With DFT-r2SCAN, we obtain for Nb$_{2}$Rh$_{3}$Pt$_{3}$ (Pmmm, no. 47) a Bader partial charge averaged over Nb sites of 1.62 e, a Bader partial charge averaged over Rh sites of -0.35 e and a Bader partial charge averaged over Pt sites of -0.73 e.
Calculations on Na$_{4}$BiInO$_{6}$ (C2, no. 5) with DFT-r2SCAN yield a Bader partial charge averaged over Na sites of 0.87 e, a Bader partial charge averaged over Bi sites of 2.49 e, a Bader partial charge averaged over In sites of 1.89 e and a Bader partial charge averaged over O sites of -1.31 e.
With DFT-r2SCAN, we obtain for Hf$_{6}$CuSn$_{2}$ (P$\bar{6}$2m, no. 189) a Bader partial charge averaged over Hf sites of 0.93 e, a Bader partial charge averaged over Cu sites of -2.04 e and a Bader partial charge averaged over Sn sites of -1.78 e.
With DFT-r2SCAN, we obtain for SrCaPt$_{2}$Sn$_{4}$ (Amm2, no. 38) a Bader partial charge averaged over Sr sites of 1.36 e, a Bader partial charge averaged over Ca sites of 1.40 e, a Bader partial charge averaged over Pt sites of -1.46 e and a Bader partial charge averaged over Sn sites of 0.04 e.
Calculations on La$_{2}$Pd$_{4}$Al$_{3}$Sn (P$\bar{4}$m2, no. 115) with DFT-r2SCAN yield a Bader partial charge averaged over La sites of 1.59 e, a Bader partial charge averaged over Pd sites of -1.82 e, a Bader partial charge averaged over Al sites of 1.36 e and a Bader partial charge averaged over Sn sites of 0.01 e.
With DFT-r2SCAN, we obtain for Ca$_{3}$Ge$_{3}$Si (C2/m, no. 12) a Bader partial charge averaged over Ca sites of 1.34 e, a Bader partial charge averaged over Ge sites of -1.15 e and a Bader partial charge averaged over Si sites of -0.56 e.
Calculations on Ac2RuO6H (P21/c) with DFT-r2SCAN yield a Bader partial charge averaged over Ac sites of 2.32 e, a Bader partial charge averaged over Ru sites of 2.07 e, a Bader partial charge averaged over O sites of -1.22 e and a Bader partial charge averaged over H sites of 0.61 e.
Calculations on C$_{26}$H$_{26}$Cl$_{4}$P$_{2}$W (P$\bar{1}$, no. 2) with r²SCAN+rVV10 yield a Bader partial charge averaged over W sites of 1.86 e, a Bader partial charge averaged over C sites of -0.18 e, a Bader partial charge averaged over P sites of 1.76 e, a Bader partial charge averaged over H sites of 0.06 e and a Bader partial charge averaged over Cl sites of -0.58 e.
With r²SCAN+U+rVV10, we obtain for Cu$_{2}$PuCl$_{8}$ (P$\bar{1}$, no. 2) a Bader partial charge averaged over Cu sites of 1.01 e, a Bader partial charge averaged over Pu sites of 2.26 e and a Bader partial charge averaged over Cl sites of -0.54 e.
Calculations on Nb$_{2}$Ir$_{2}$GeSi (Pm, no. 6) with DFT-r2SCAN yield a Bader partial charge averaged over Nb sites of 1.50 e, a Bader partial charge averaged over Ir sites of -1.65 e, a Bader partial charge averaged over Ge sites of 0.00 e and a Bader partial charge averaged over Si sites of 0.29 e.
Calculations on CaSnO$_{3}$ (C2/c, no. 15) with DFT-r2SCAN yield a Bader partial charge averaged over Ca sites of 1.61 e, a Bader partial charge averaged over Sn sites of 2.59 e and a Bader partial charge averaged over O sites of -1.40 e.
With DFT-r2SCAN, we obtain for Zr10IrSb5 (I422) a Bader partial charge averaged over Zr sites of 1.06 e, a Bader partial charge averaged over Ir sites of -2.41 e and a Bader partial charge averaged over Sb sites of -1.64 e.
Calculations on Zr$_{6}$ZnGa$_{2}$ (P$\bar{6}$2m, no. 189) with DFT-r2SCAN yield a Bader partial charge averaged over Zr sites of 0.89 e, a Bader partial charge averaged over Zn sites of -1.83 e and a Bader partial charge averaged over Ga sites of -1.75 e.
Calculations on SrPu$_{2}$Se$_{4}$ (Cmcm, no. 63) with r²SCAN+rVV10 yield a Bader partial charge averaged over Sr sites of 1.53 e, a Bader partial charge averaged over Pu sites of 1.73 e and a Bader partial charge averaged over Se sites of -1.25 e.
With DFT-r2SCAN, we obtain for Sr6AgIn3 (P21/m) a Bader partial charge averaged over Sr sites of 1.19 e, a Bader partial charge averaged over Ag sites of -1.94 e and a Bader partial charge averaged over In sites of -1.74 e.
Calculations on Mg4Rh2AgAu (R-3m) with DFT-r2SCAN yield a Bader partial charge averaged over Mg sites of 1.59 e, a Bader partial charge averaged over Rh sites of -1.69 e, a Bader partial charge averaged over Ag sites of -1.21 e and a Bader partial charge averaged over Au sites of -1.78 e.
With r²SCAN+U, we obtain for LiUCl$_{4}$ (I4$_{1}$/a, no. 88) a Bader partial charge averaged over Li sites of 0.91 e, a Bader partial charge averaged over U sites of 2.17 e and a Bader partial charge averaged over Cl sites of -0.77 e.
Calculations on La$_{2}$Rh$_{3}$Al$_{9}$ (Cmcm, no. 63) with DFT-r2SCAN yield a Bader partial charge averaged over La sites of 1.23 e, a Bader partial charge averaged over Rh sites of -3.72 e and a Bader partial charge averaged over Al sites of 0.97 e.
With r²SCAN+U, we obtain for U$_{2}$Ta$_{6}$O$_{19}$ (Cmcm, no. 63) a Bader partial charge averaged over U sites of 2.67 e, a Bader partial charge averaged over Ta sites of 3.07 e and a Bader partial charge averaged over O sites of -1.25 e.
With r²SCAN+rVV10, we obtain for triclinic C14H13CoNO7 (P-1) a Bader partial charge averaged over N sites of -1.29 e, a Bader partial charge averaged over H sites of 0.25 e, a Bader partial charge averaged over Co sites of 1.47 e, a Bader partial charge averaged over C sites of 0.38 e and a Bader partial charge averaged over O sites of -1.26 e.
With DFT-r2SCAN, we obtain for Pb2TmSbO6 (C2/c) a Bader partial charge averaged over Pb sites of 1.38 e, a Bader partial charge averaged over Tm sites of 2.22 e, a Bader partial charge averaged over Sb sites of 3.07 e and a Bader partial charge averaged over O sites of -1.34 e.
With DFT-r2SCAN, we obtain for Y2AgIn2 (P4/mbm) a Bader partial charge averaged over Y sites of 1.53 e, a Bader partial charge averaged over Ag sites of -0.88 e and a Bader partial charge averaged over In sites of -1.09 e.
Calculations on LiAlOS (Pmc2$_{1}$, no. 26) with DFT-r2SCAN yield a Bader partial charge averaged over Li sites of 0.90 e, a Bader partial charge averaged over Al sites of 2.48 e, a Bader partial charge averaged over O sites of -1.74 e and a Bader partial charge averaged over S sites of -1.64 e.
Calculations on Pd$_{12}$Au$_{3}$Sn (P4/mmm, no. 123) with DFT-r2SCAN yield a Bader partial charge averaged over Pd sites of -0.04 e, a Bader partial charge averaged over Au sites of -0.16 e and a Bader partial charge averaged over Sn sites of 0.92 e.
Calculations on PdPt14Zn (Amm2) with DFT-r2SCAN yield a Bader partial charge averaged over Pd sites of 0.08 e, a Bader partial charge averaged over Pt sites of -0.06 e and a Bader partial charge averaged over Zn sites of 0.79 e.
Calculations on La$_{4}$Rh$_{7}$P$_{6}$ (Im$\bar{3}$m, no. 229) with DFT-r2SCAN yield a Bader partial charge averaged over La sites of 1.59 e, a Bader partial charge averaged over Rh sites of -0.35 e and a Bader partial charge averaged over P sites of -0.66 e.
With DFT-r2SCAN, we obtain for Hf$_{2}$Ir$_{3}$In$_{2}$ (R$\bar{3}$m, no. 166) a Bader partial charge averaged over Hf sites of 1.80 e, a Bader partial charge averaged over Ir sites of -1.55 e and a Bader partial charge averaged over In sites of 0.53 e.
Calculations on Ba$_{6}$Pt$_{2}$N (P2$_{1}$/c, no. 14) with DFT-r2SCAN yield a Bader partial charge averaged over Ba sites of 0.96 e, a Bader partial charge averaged over Pt sites of -1.97 e and a Bader partial charge averaged over N sites of -1.83 e.
With r²SCAN+rVV10, we obtain for CsRb$_{2}$Bi (Fm$\bar{3}$m, no. 225) a Bader partial charge averaged over Cs sites of 0.63 e, a Bader partial charge averaged over Rb sites of 0.66 e and a Bader partial charge averaged over Bi sites of -1.95 e.
With DFT-r2SCAN, we obtain for YPd2Si2 (I4/mmm) a Bader partial charge averaged over Y sites of 1.77 e, a Bader partial charge averaged over Pd sites of -0.85 e and a Bader partial charge averaged over Si sites of -0.04 e.
Calculations on Ba2Pd4BiAs3 (P-4m2) with DFT-r2SCAN yield a Bader partial charge averaged over Ba sites of 1.30 e, a Bader partial charge averaged over Pd sites of -0.38 e, a Bader partial charge averaged over Bi sites of 0.22 e and a Bader partial charge averaged over As sites of -0.43 e.
With r²SCAN+rVV10, we obtain for La$_{2}$TeS (R$\bar{3}$m, no. 166) a Bader partial charge averaged over La sites of 1.50 e, a Bader partial charge averaged over Te sites of -1.36 e and a Bader partial charge averaged over S sites of -1.65 e.